Within r²SCAN+rVV10, the band of the B-O stretch of O bonded to B and Si (mixed with the symmetric B-O stretch of OH bonded to B; one mode per cell) at the reacting site before the step B-O-H* + Hf(NMe2)4 → B-O-Hf(NMe2)3* + HNMe2 (earlier: BCl3 binds at O-H and loses Cl as HCl, then H2O replaces the grafted group's Cl with OH, releasing HCl (twice)) on low-cristobalite SiO2(101) (single-silanol coverage: 4.9 nm⁻²) (1.6 nm² surface cell) is found to have an average length of the stretching bonds of 1.356 angstrom, an interatomic force constant along the bond axis, from the Cartesian Hessian of 29.8 eV/Å² and a fraction of the band's vibrational character from the assigned motion of 67 %.
The band of the O-H stretch of hydrogen-bonded OH bonded to Si (one mode per cell) at the reacting site after the step O-SiH2(NEt2)* + H2O → O-SiH2(OH)* + HNEt2 (earlier: SiH2(NEt2)2 binds at O-H and loses NEt2 as HNEt2) on InGaZnO4 (amorphous, surface OH: 6.9 nm⁻²) (1.2 nm² surface cell) was studied in r²SCAN+rVV10 (remark: one small patch, and a learned potential made the glass; the product may have lower forms), where its average length of the stretching bonds equals 0.998 angstrom, its interatomic force constant along the bond axis, from the Cartesian Hessian equals 33.3 eV/Å² and its hydrogen-bonding distance r(H···O) equals 1.61 angstrom.
Within rev-vdW-DF2, the band of the symmetric Mo-Si stretch of SiH bonded to four Mo (one mode per cell) at the reacting site after the step SiH2* → SiH* + H* (earlier: SiH4 dissociates at its bond to H, then the fragment gives H to the face) on bare Mo(110) surface (1.1 nm² surface cell) (remark: the product may have lower forms) is found to have an average length of the stretching bonds of 2.583 angstrom.
The band of the Mo-Cl stretch of Cl bonded to Mo and Ru (one mode per cell) at the reacting site before the step MoCl3* → MoCl2* + Cl* (earlier: MoCl5 dissociates at its bond to Cl, then the fragment gives Cl to the face) on bare Ru(0001) surface (1.0 nm² surface cell) was studied in PBEsol (remark: other bonds also changed, which the equation doesn't show), where its average length of the stretching bonds equals 2.331 angstrom.
Within r²SCAN+rVV10, the band of the O-H stretch of OH bonded to Si (one mode per cell) at the reacting site after the step O-H* + Hf(NMe2)4 → O-Hf(NMe2)3* + HNMe2 on Si0.5Ge0.5(100) decorated with OH on each dimer's Si atom and H on its Ge atom, zigzag along the row (1.2 nm² surface cell) (remark: one random arrangement of the alloy; the product may have lower forms) is found to have an average length of the stretching bonds of 0.962 angstrom and an interatomic force constant along the bond axis, from the Cartesian Hessian of 49.3 eV/Å².
The band of the Hf-N stretch of N bonded to two C and Hf (mixed with the rock of CH3 bonded to N; 2 modes per cell) at the reacting site after the step N-H* + Hf(NMe2)4 → N-Hf(NMe2)3* + HNMe2 on NH2/H-terminated AlN(10-10) (one NH2 on each surface Al, one H on each surface N) (0.9 nm² surface cell) was studied in r²SCAN+rVV10 (remark: the product may have lower forms), where its average length of the stretching bonds equals 2.060 angstrom.
Within rev-vdW-DF2, the band of the Mo-F stretch of F bonded to Mo and Rh (mixed with the skeletal bend at Rh bonded to F and 9 Rh; the lower in wavenumber of 2 such; one mode per cell) at the reacting site after the step MoF6 → MoF5* + F* on bare Rh(111) (1.0 nm² cell) (remark: the product may have lower forms) is found to have an average length of the stretching bonds of 2.055 angstrom.
Within PBEsol, the band of the Si-N stretch of NH2 bonded to Si (mixed with the motion of the slab's own bonds; 5 modes per cell) at the reacting site before the step N-H* + Hf(NMe2)4 → N-Hf(NMe2)3* + HNMe2 on (0001)-oriented β-Si3N4 with 6.0 NH2 and 6.0 NH surface species per nm² (1.5 nm² surface cell) is found to have an average length of the stretching bonds of 1.732 angstrom.
Within PBEsol, the band of the Ge-B stretch of BH2 bonded to two Ge (the lower in wavenumber of 2 such; one mode per cell) at the reacting site after the step BH3(g) + H* → BH2* + H2(g) (at a surface Ge atom next to Ge) on (2×1) phase of H-covered Si(001) (2.4 nm² surface cell) (remark: the product may have lower forms) is found to have an average length of the stretching bonds of 2.165 angstrom.
Within PBEsol, the band of the antisymmetric Ti-O stretch of OH bonded to three Ti (8 modes per cell) on TiN(111):O (full layer at next-N sites) with H on 1 in 3 O (0.9 nm² surface cell) (remark: an idealized termination) is found to have an average length of the stretching bonds of 2.129 angstrom.
Within PBEsol, the band of the antisymmetric C-H stretch of CH3 bonded to O (4 modes per cell) at the reacting site after the step O-H* + SiPh(OMe)3 → O-SiPh(OMe)2* + MeOH on hydroxylated alpha-Al2O3 (0001) carrying 15.3 × 10¹⁴ bridging OH/cm² (1.4 nm² surface cell) (remark: the product may have lower forms) is found to have an average length of the stretching bonds of 1.105 angstrom.
Within rev-vdW-DF2, the band of the O-H stretch of OH bonded to two Hf (3 modes per cell) at the reacting site before the step O-H* + O-Hf(OH)3* → (O)2Hf(OH)2* + H2O (earlier: HfCl4 binds at O-H and loses Cl as HCl, then H2O replaces the grafted group's Cl with OH, releasing HCl (three times)) on hydroxylated monoclinic HfO2(-111), with 2.3 terminal OH and 2.3 bridging OH per nm² (1.3 nm² cell) is found to have an average length of the stretching bonds of 0.976 angstrom.
The band of the C-C stretch of CH bonded to two C and Ru (the lower in wavenumber of 2 such; one mode per cell) at the reacting site after the step RuCp2 → Ru(C5H5)* + C5H5* on bare Ir(111) (1.0 nm² cell) was studied in rev-vdW-DF2 (remark: the product may have lower forms), where its average length of the stretching bonds equals 1.431 angstrom.
Within rev-vdW-DF2, the band of the Ge-H stretch of GeH bonded to three Ge (4 modes per cell) at the reacting site after the step Ge-H* + Hf(NMe2)4 → Ge-Hf(NMe2)3* + HNMe2 on H-terminated Ge(111) (one H per surface Ge atom) (1.2 nm² surface cell) (remark: the product may have lower forms) is found to have an average length of the stretching bonds of 1.565 angstrom.
The band of the W-O stretch of O bonded to Mo and W (mixed with the Mo-O stretch of O bonded to Mo and W; Mo-Cl stretch of Cl bonded to Mo; one mode per cell) at the reacting site after the step MoO2Cl2 → MoO2Cl* + Cl* on bare monoclinic WO3(001) (1.1 nm² cell) was studied in PBEsol (remark: the product may have lower forms), where its average length of the stretching bonds equals 1.932 angstrom.